First-principles data

dimerized Si(100) (2×1) with a single Cl chemisorbed on every dimer atom, one impact of a neutral 25 eV Ar atom, incident along the normal, aimed at a point 0.1 Å from the highest Si atom, on a line that passes 0.75 Å from Cl 1.9 Å above the top and 0.10 Å from Si at the top, slab at 0 K | r2SCAN (remark: not checked against measurements; a longer run might end differently; one trajectory, not a mean; too near zero to tell its sign) | lasting energy change (of the relaxed slab and whatever left it, at rest, over the untouched slab and the free projectile) 0.02 eV
α-cristobalite SiO₂(101) bearing 2.4 trimethylsiloxy groups and 2.4 OH per nm², one impact of a neutral 25 eV Ar atom, incident along the normal, aimed at a point 0.1 Å from the highest Si atom, on a line that passes 0.87 Å from H 2.2 Å above the top and 1.28 Å from C 1.2 Å above the top, slab at 0 K | r2SCAN (remark: not checked against measurements; a longer run might end differently; one trajectory, not a mean) | lasting energy change (of the relaxed slab and whatever left it, at rest, over the untouched slab and the free projectile) 4.12 eV